First-principles data

Hf7Al16NiO40 in P1 | r²SCAN0 | largest atomic moment: 2.14 μB | magnetisation: 0.07 T
ordered Ga0.5Al0.5N in Cmmm | r2SCAN meta-GGA | bulk modulus: 192 GPa
Zr3HfLiNaN6 in P3_112 | DFT (PBEsol) | volume: 11.8 Å³ per atom
CuDyO2 in P6_3/mmc, (10-10) slab | r2SCAN meta-GGA (remark: 4f levels left out) | ionization potential: 4.88 eV
Sr26SiO27 in R3m | r2SCAN meta-GGA | density: 4.90 g/cm³ | energy above competing phases: 69 meV/atom | cohesive energy: 5.28 eV/atom
NbO5As in Cc | r2SCAN meta-GGA | energy of formation: -2.11 eV per atom
NaPtAsS2 in P21 | r2SCAN meta-GGA | distance from the electrons' edge to the other spin's: 0.00 eV | electrons' distance to the next band at their edge: 1.05 eV | holes' least distance to the next band, among the states near their edge: 0.00 eV | hole mass in the lightest direction: 0.76 mₑ | hole mass in the heaviest direction: 3.97 mₑ | distance from the holes' edge to the other spin's: 0.00 eV
Sb2(PO4)2(P2O7) in P-3 | r²SCAN+rVV10 | energy of formation: -2.02 eV per atom